First-principles data

amorphous In-Ga-Zn-O (In:Ga:Zn = 5:1:3), In atom (bonded to 6 O; 2.51 Å from the defect) at interstitial H (charge +1; as a hydroxyl; nearest metals In at 2.3 Å, In at 2.5 Å, In at 2.6 Å, Ga at 2.6 Å and In at 3.2 Å) by LAK on r2SCAN geometries (remark: such values missed their lab check, which had only other elements; a learned potential made the glass) → ¹¹⁵In NMR quadrupolar coupling parameter C_Q 184 MHz
a-InGaZnO₄ (low density, 5.24 g/cc), In atom (bonded to 5 O; 3.47 Å from the defect) at interstitial H (charge +1; as a hydroxyl; nearest metals In at 2.6 Å, In at 2.6 Å, In at 2.9 Å, Ga at 3.1 Å and In at 3.1 Å) by r2SCAN (remark: such values missed their lab check, which had only other elements; a learned potential made the glass) → ¹¹⁵In NMR quadrupolar coupling parameter C_Q -288 MHz, EFG asymmetry parameter η 0.65
amorphous In-Ga-Zn-O (In:Ga:Zn = 2:1:2), In atom (bonded to 6 O; 3.78 Å from the defect) at an O vacancy holding one H (charge +1; as H on metal; the missing O was bonded to 1 In, 1 Ga and 1 Zn; nearest metals Ga at 1.6 Å, Zn at 2.0 Å, In at 2.4 Å, Zn at 3.5 Å and Zn at 3.7 Å) by r2SCAN (remark: such values missed their lab check, which had only other elements; a learned potential made the glass) → ¹¹⁵In NMR quadrupolar coupling parameter C_Q 153 MHz, EFG asymmetry parameter η 0.70
amorphous indium-gallium oxide (1:2 In:Ga), In atom (bonded to 5 O at 2.09 to 2.18 Å), defect-free, quenched sample 1 by r2SCAN with semicore states (remark: such values missed their lab check, which had only other elements; a learned potential made the glass) → ¹¹⁵In NMR quadrupolar coupling parameter C_Q 221 MHz
amorphous In-Ga-Zn oxide (In:Ga:Zn = 2:2:1), In atom (bonded to 6 O; 2.86 Å from the defect) at interstitial H (charge +1; as a hydroxyl; nearest metals In at 2.6 Å, In at 2.8 Å, In at 2.9 Å, In at 3.0 Å and Ga at 3.1 Å) by HSE06 on r2SCAN geometries (remark: such values missed their lab check, which had only other elements; a learned potential made the glass) → ¹¹⁵In NMR quadrupolar coupling parameter C_Q -252 MHz
amorphous In-Ga-Zn oxide (In:Ga:Zn = 10:1:1), In atom (bonded to 5 O at 2.09 to 2.25 Å), defect-free, quenched sample 4 by r2SCAN with semicore states (remark: such values missed their lab check, which had only other elements; a learned potential made the glass) → ¹¹⁵In NMR quadrupolar coupling parameter C_Q 380 MHz
amorphous In-Ga-Zn-O (In:Ga:Zn = 3:1:1), In atom (bonded to 6 O at 2.12 to 2.27 Å), defect-free, quenched sample 2 by HSE06 on r2SCAN geometries (remark: such values missed their lab check, which had only other elements; a learned potential made the glass) → ¹¹⁵In NMR quadrupolar coupling parameter C_Q -136 MHz
amorphous indium-zinc oxide (5:1 In:Zn), In atom (bonded to 6 O at 2.13 to 2.20 Å), defect-free, quenched sample 2 by HSE06 on r2SCAN geometries (remark: such values missed their lab check, which had only other elements; a learned potential made the glass) → ¹¹⁵In NMR quadrupolar coupling parameter C_Q -106 MHz
amorphous In-Ga-Zn oxide (In:Ga:Zn = 4:1:1), In atom (bonded to 6 O; to 5 O without the defect; 2.72 Å from the defect) at interstitial H (charge +1; as a hydroxyl; nearest metals In at 2.7 Å, In at 2.7 Å, In at 2.8 Å, In at 3.0 Å and In at 3.1 Å) by HSE06 on r2SCAN geometries (remark: such values missed their lab check, which had only other elements; a learned potential made the glass; the structure isn't a minimum in HSE06; includes a lasting rearrangement of the glass; the sign means little, as η is near 1) → ¹¹⁵In NMR quadrupolar coupling parameter C_Q -104 MHz
amorphous In-Ga-Zn-O (In:Ga:Zn = 1:1:2), In atom (bonded to 6 O; 3.53 Å from the defect) at an O vacancy holding one H (charge +1; as H on metal; the missing O was bonded to 2 Ga and 1 Zn; nearest metals Ga at 1.7 Å, Ga at 1.9 Å, Zn at 2.0 Å, In at 3.2 Å and Zn at 3.4 Å) by HSE06 on r2SCAN geometries (remark: such values missed their lab check, which had only other elements; a learned potential made the glass) → ¹¹⁵In NMR quadrupolar coupling parameter C_Q 186 MHz
amorphous indium-gallium oxide (1:1 In:Ga), In atom (bonded to 6 O at 2.13 to 2.58 Å), defect-free, quenched sample 3 by LAK on r2SCAN geometries (remark: such values missed their lab check, which had only other elements; a learned potential made the glass) → ¹¹⁵In NMR quadrupolar coupling parameter C_Q 248 MHz
amorphous In-Zn oxide (In:Zn = 1:2), In atom (bonded to 6 O; to 5 O without the defect; 3.53 Å from the defect) at an O vacancy (charge +2; the missing O was bonded to 2 In and 2 Zn; nearest metals In at 2.2 Å, Zn at 2.3 Å, Zn at 2.4 Å, In at 2.6 Å and Zn at 3.4 Å) by r2SCAN (remark: such values missed their lab check, which had only other elements; a learned potential made the glass; includes a lasting rearrangement of the glass) → ¹¹⁵In NMR quadrupolar coupling parameter C_Q 231 MHz, EFG asymmetry parameter η 0.37
amorphous In-Ga-Zn-O (In:Ga:Zn = 5:1:6), In atom (bonded to 6 O; 3.92 Å from the defect) at interstitial H (charge +1; as a hydroxyl; nearest metals Zn at 2.4 Å, Zn at 2.5 Å, In at 2.5 Å, Zn at 2.5 Å and Ga at 2.6 Å) by HSE06 on r2SCAN geometries (remark: such values missed their lab check, which had only other elements; a learned potential made the glass) → ¹¹⁵In NMR quadrupolar coupling parameter C_Q 116 MHz
amorphous In-Ga-Zn-O (In:Ga:Zn = 2:1:1), In atom (bonded to 5 O at 2.02 to 2.52 Å), defect-free, quenched sample 2 by r2SCAN with semicore states (remark: such values missed their lab check, which had only other elements; a learned potential made the glass) → ¹¹⁵In NMR quadrupolar coupling parameter C_Q -242 MHz
amorphous indium-zinc oxide (1:1 In:Zn), In atom (bonded to 6 O at 2.14 to 2.32 Å), defect-free, quenched sample 4 by HSE06 on r2SCAN geometries (remark: such values missed their lab check, which had only other elements; a learned potential made the glass) → ¹¹⁵In NMR quadrupolar coupling parameter C_Q -104 MHz
amorphous indium-gallium oxide (3:1 In:Ga), In atom (bonded to 5 O at 2.02 to 2.30 Å), defect-free, quenched sample 4 by HSE06 on r2SCAN geometries (remark: such values missed their lab check, which had only other elements; a learned potential made the glass) → ¹¹⁵In NMR quadrupolar coupling parameter C_Q -274 MHz